crystal	symmetry	theory	average Bader charge of Ag [e]	average Bader charge of Bi [e]	average Bader charge of Ge [e]	average Bader charge of Te [e]
Bi₃Ag₄GeTe₈	R3̄m	r²SCAN+rVV10	0.22	0.74	0.45	-0.45